We ran r²SCAN on an O atom (neighbours Ga at 1.80 Å (which has 3 O), Zn at 1.94 Å (5 O), In at 2.11 Å (6 O); 2.75 Å from the defect) at an O vacancy (charge +1; the missing O was bonded to 1 In, 1 Ga and 2 Zn; nearest metals Ga at 1.8 Å, Zn at 2.1 Å, In at 2.3 Å, Zn at 2.7 Å and Ga at 3.5 Å) in InGaZnO4 (amorphous, quench rate = 270 K/ps) (remark: a learned potential made the glass; it may ionize in a larger cell; this form is never the stable one in HSE06) and found that its l = 0 component of the spin population in the atom's PAW augmentation sphere is 0.005 electrons and its α minus β p-electron population in the atom's PAW sphere is 0.073 electrons.